First-principles data

At the LAK on r²SCAN geometries level, a Ga atom (bonded to 4 O at 1.79 to 1.86 Å) in melt-quenched amorphous InGaZnO4 (quench rate 270 K/ps) (melt-quench model no. 1, without defects) (remark: such values missed their lab check; a learned potential made the glass) shows a ⁷¹Ga C_Q of 18.2 MHz.